Simulation summary

Calculations on an atomically thin sheet of NbS2Te2W (-1% biaxial strain in its plane) with rVV10 yield a N(E) within ~0.2 eV of EF of 0.723 states/eV per atom.
Calculations on half-Heusler CuMgSb (-1.5% biaxial strain in the (001) plane) with PBE yield a N(E) within ~0.2 eV of EF of 0.148 states/eV per atom, a strain energy of 3.455 meV/atom and a half-trace of the in-plane stress tensor (compression negative) of -1.699 GPa.
With LDA, we obtain for TaGa3 (I4/mmm) (-1% biaxial strain in the (001) plane) a N(E) within ~0.2 eV of EF of 0.178 states/eV per atom, a strain energy of 3.694 meV/atom and a half-trace of the in-plane stress tensor (compression negative) of -3.843 GPa.
Calculations on orthorhombic Hf3N4Ti (Pmm2, No. 25) (-2.25% uniaxial strain along [001]) with PBE yield a N(E) within ~0.2 eV of EF of 0.299 states/eV per atom, a strain energy of 8.450 meV/atom and a uniaxial stress (+ tensile, − compressive) of -10.65 GPa.
Calculations on orthorhombic NRu2S (Pmm2, No. 25) with PBEsol yield a N(E) within ~0.2 eV of EF of 0.566 states/eV per atom and a mean Fermi velocity ⟨vF⟩ of 3.478 10⁵ m/s.
Calculations on tetragonal N2TiZr (P4/mmm, No. 123) with PBE yield a N(E) within ~0.2 eV of EF of 0.424 states/eV per atom and a mean Fermi velocity ⟨vF⟩ of 7.225 10⁵ m/s.
With PBE, we obtain for orthorhombic CoB (cobalt monoboride) (Pnma, No. 62) (at 5 GPa) (remark: doubtful) a N(E) within ~0.2 eV of EF of 0.184 states/eV per atom.
Calculations on rhombohedral Al2ClP (R-3m, No. 166) with PBEsol yield a N(E) within ~0.2 eV of EF of 0.429 states/eV per atom and a mean Fermi velocity ⟨vF⟩ of 6.020 10⁵ m/s.